Computed values

Q: What does optB88-vdW give for NbW2B6 [No. 166]?
A: The volume is 9.1 Å³ per atom.